Computed values

With rev-vdW-DF2, we obtain for a bilayer of α-In2Se3-type In2S3, upper layer fourfold side up and lower layer fourfold side down, sliding from AbBcA BaCcB to AbBcA CbAaC stacking (+2% in-plane biaxial strain, sites labeled bottom to top, uppercase for anions and lowercase for cations) (remark: not checked against measurements) a γDW (shear, Frenkel-Kontorova) of 0.725 eV/nm, a γDW (tensile, Frenkel-Kontorova) of 1.313 eV/nm and a domain wall width w_tensile (FK model) of 5.37 nm.